silver tin antimonide (AgSn2Sb) (R-3m), (11-20)-oriented surface, 8.4 Å thick film / PET-OMat-S (machine-learned potential) / γ_surf 0.34 J/m2
Sr2ZnPAs (Cmc21), (110)-oriented surface, 16.3 Å thick film / optB86b-vdW (remark: doubtful: it includes the strain energy of another functional's geometry) / γ_surf 1.04 J/m2
Sc2NO (C2/c), (001)-oriented surface, 4.4 Å thick film / HISS (remark: doubtful: it includes the strain energy of another functional's geometry) / γ_surf 1.40 J/m2
InAl3Sb4 (Cm), (010) surface, 11.1 Å film / r2SCAN / γ_surf 0.58 J/m2
cadmium tin selenide (CdSn3Se4) (R-3m), (10-10)-oriented surface, 4.8 Å thick film / r2SCAN (remark: doubtful: it includes the strain energy of another functional's geometry) / γ_surf 0.22 J/m2
La-Hf-Zr-Pt compound La2HfZrPt2 (Ibam), (001)-oriented surface, 4.7 Å thick film / r2SCAN / γ_surf 1.19 J/m2
marcasite-type NiSe2, (100)-oriented surface, 7.3 Å thick film / MS-PBEl (remark: doubtful: it includes the strain energy of another functional's geometry) / γ_surf 0.67 J/m2
Pd-Ni compound Pd5Ni (P4/mmm), (110)-oriented surface, 5.8 Å thick film / HISS (remark: doubtful: it includes the strain energy of another functional's geometry) / γ_surf 1.35 J/m2